{"formula": "Al₂InSc₃N₆", "sg": "P4mm", "case": "(001) in-plane biaxial strain of +0.8%", "xc": "PET-MAD-S 1.6 (machine-learned potential)", "energy relative to the unstrained cell [meV/atom]": 1.631, "mean in-plane stress, positive in tension [GPa]": 3.010}
{"formula": "zirconium(IV) selenide (ZrSe₂)", "case": "2D form, uniaxial ΔL/L0 = +6% along the in-plane direction orthogonal to a shortest lattice vector", "xc": "GFN1-xTB (tight binding)", "energy relative to the unstrained cell [meV/atom]": 20.22, "uniaxial stress, positive in tension [N/m]": 2.417}